DFT results

We ran DFT (r2SCAN) on C8O4Se2 in #58 (at 0.5 GPa) and found that its calculated bandgap energy is 1.38 eV. We ran B1WC on B4As3P in P-43m and found that its calculated bandgap energy is 1.93 eV.